First-principles data

r2SCAN+rVV10 shifted to the HSE06 gap run on CaSb₃O₄Br₃ (I4mm) finished: index of refraction at 589 nm for light polarized perpendicular to the c-axis = 2.63, RI at 589 nm (along c) = 2.44